Crystal & Space group & System & Theory & Remark & Result & measured \\
\hline
orthorhombic TlCl & Cmcm & +1% biaxial strain in the (100) plane & PBE & - & directionally averaged hole effective mass (harmonic mean) 0.480 mₑ & unstrained TlCl (Pm-3m): hole mass = 0.98 m_e (along perpendicular to [100], polaron mass, X point, perpendicular to 100, cyclotron resonance) \\
low cristobalite (SiO$_2$) & - & - & PBE & - & energy relative to the C2/c phase -1.39 meV/atom & - \\
SnGeSSe & P3m1 & - & PBEsol & doubtful & lattice parameter c 7.707 Å & - \\
tetragonal SrAl$_2$HfO$_6$ & P4/mmm & - & PBE & - & calculated bandgap 2.23 eV & - \\
monoclinic Zr$_4$Cr$_3$N$_7$ & C2/m & - & r2SCAN & - & density of states within about 0.4 eV of the Fermi energy 0.299 states/eV per atom; spin polarisation near the Fermi level 16.54 %; maximum local spin moment 3.056 Bohr magnetons & - \\
trigonal Ta$_2$Si$_3$C$_5$ & P3m1 & - & WC & doubtful: it includes the strain energy of another functional's geometry & enthalpy of formation -0.03 eV atom⁻¹ & - \\
SnSi4C5 & I-4m2 & +0.75% biaxial strain in the (100) plane & r2SCAN & - & calculated minimum direct band gap 1.528 eV & - \\
tetragonal HfCoNiSi$_2$ & I$\bar{4}$m2 & -2.4% biaxial strain in the (001) plane & PBEsol & - & density of states within about 0.2 eV of the Fermi energy 0.675 states/eV per atom; strain-induced change in total energy 13.83 meV/atom; direction-averaged in-plane stress σ$_{ip}$ (positive for tension) -7.381 GPa & - \\
tetragonal FeNiSi$_4$ & P4/mmm & - & r2SCAN & - & lowest optical phonon frequency at Γ (imaginary shown as negative) 186.9 cm⁻¹ & - \\
cubic RbFe$_2$O$_6$ & Fd$\bar{3}$m & on the lattice of RbOs2O6 & PBEsol & - & density of states within about 0.4 eV of the Fermi energy 0.456 states/eV per atom; spin polarisation near the Fermi level -55.27 %; maximum local spin moment 2.127 Bohr magnetons & - \\
L10 PdFe & - & - & PBEsol & - & polycrystalline longitudinal sound velocity 5.559 km/s; polycrystalline transverse sound velocity 2.959 km/s; elastic Debye temperature θ$_D$ 416.9 K & - \\
CdMg3SeTe3 & Pmm2 & - & PBEsol & - & density 4.223 g/cm^3; mean distance to the closest neighbouring atom 2.689 Å; unit-cell parameter a 4.488 Å; lattice parameter b 8.995 Å; lattice parameter c 6.304 Å; average nearest-neighbor distance at the 4-coordinate Mg site 2.747 Å & - \\
orthorhombic Cs$_2$PbCdBr$_6$ & Pmm2 & - & LDA & - & calculated minimum direct band gap 1.800 eV & - \\
monoclinic Tl$_2$BiSbTe$_4$ & C2/m & - & PBEsol & - & enthalpy of formation -0.24 eV atom⁻¹ & - \\
monoclinic SnGe$_6$SeTe$_6$ & Cm & +1.5% uniaxial strain along [100] & PBEsol & - & directionally averaged hole effective mass (harmonic mean) 0.224 mₑ & - \\
cubic CuRh$_2$O$_4$ & - & - & AM05 & - & net magnetization 0.07 μ_B/atom & - \\